triclinic Bi₄MgO₈ (P1, no. 1) by DFT (r2SCAN) → stiffness coefficient c11 119 GPa, stiffness coefficient c12 60.5 GPa, stiffness coefficient c13 29.7 GPa, stiffness coefficient c22 138 GPa, stiffness coefficient c23 66.2 GPa, stiffness coefficient c33 122 GPa
monoclinic Zn₂NiF₆ (C2/m, no. 12) by r2SCAN+U → stiffness coefficient c44 18.1 GPa, stiffness coefficient c55 39.8 GPa, stiffness coefficient c66 10.5 GPa, stiffness coefficient c15 8.9 GPa, stiffness coefficient c25 2.2 GPa, stiffness coefficient c35 -2.7 GPa
triclinic Ca₃Mg₂Fe(CO₃)₆ (P1̄, no. 2) by r2SCAN+U → stiffness coefficient c45 8.1 GPa, stiffness coefficient c46 5.2 GPa, stiffness coefficient c56 23.6 GPa
orthorhombic PdPtCu₂ (Cmmm, no. 65) by DFT (r2SCAN) → stiffness coefficient c11 262 GPa, stiffness coefficient c12 184 GPa, stiffness coefficient c13 147 GPa, stiffness coefficient c22 205 GPa, stiffness coefficient c23 179 GPa, stiffness coefficient c33 277 GPa